DFT results

According to r²SCAN, Pd13S2 [P-1, #2] has a shear modulus G of 23 GPa and a modulus of elasticity of 65 GPa. At the r2SCAN+rVV10 level, CdPb2As2 [R-3m, #166] shows a bulk modulus B0 of 46 GPa. At the r²SCAN level, Li2CuNbS4(001) surface [I-4, #82] (remark: may be polar) shows a surface energy γ of 0.90 J/m^2. At the r²SCAN level, CaMn3Si2 [P6/mmm] shows a shear modulus G of 65 GPa and a modulus of elasticity of 154 GPa.